First-principles data

* Hf2Zr4Pt3AuNi2Al6 in Cm: HSE06 hybrid DFT volume 17.1 Å³/atom
* hexagonal NaSrBi(10-10) in No. 189, 21.6 Å film: TASK electron affinity 1.02 eV
* Mg4ZrZn5 in P4/mmm, (110) surface, 4.5 Å film: DFT (PBEsol) surface energy 0.98 J/m2
* V3Mo in Fm-3m, (110) surface, 4.2 Å film: MACE-MPA-0 (machine-learned potential) surface energy 2.41 J/m2